Computed values

formula & symmetry & system & experiment & functional & calculated band gap [eV] \\
\hline
Ba2SrCaSb2 & P-4m2 & - & - & HISS & 0.00 \\
TaPt$_2$Ni & I4/mmm & - & - & DFT-PBEsol & 0.00 \\
GaAl3BP5 & R3m & +1% biaxial strain in the (0001) plane & - & DFT-HSE06 & 1.61 \\
Ba$_2$ZnO$_2$Br$_2$ & C2/m & - & - & DFT-PBEsol & 3.76 \\
In$_2$Al$_2$PAs$_3$ & P3m1 & ε$_{biax}$ = -1.2% in the (10$\bar{1}$0) plane & - & DFT-HSE06 & 1.63 \\
ZrAgSn & I4mm & on the lattice of ZrAgAl & - & HISS & 0.00 \\
In$_4$PAsSb$_2$ & Pmm2 & - & - & HSE03 & 0.18 \\
Pd$_2$Au$_8$InSn & P$\bar{1}$ & - & - & HSEsol & 0.00 \\
ZnO & R3m & - & ZnO (wurtzite, P63mc): band gap 3.37 eV (bulk) & DFT (LDA) & 0.98 \\
Ca$_2$SnF$_8$ & C2/m & - & - & MS2 & 5.30 \\
MnZn$_2$CoSe$_4$ & P$\bar{4}$2m & ε_[001] = -0.75%, uniaxial & - & PBEsol+SOC & 0.00 \\
Mo$_4$AlSnC$_2$ & P$\bar{6}$m2 & cell parameters taken from Nb$_4$AlSnC$_2$ & - & r²SCAN+SOC & 0.00 \\
Y$_6$WO$_{12}$ & R$\bar{3}$ & ε_[0001] = +2.4%, uniaxial & - & DD-RSH-CAM & 6.06 \\
BaPtAu4 & Cmmm & - & - & DFT (LDA) & 0.00 \\
LuCuGa & P63/mmc & - & - & HISS+SOC & 0.00 \\
GeSnS$_2$Se$_2$ & Cm & - & - & HISS & 1.31 \\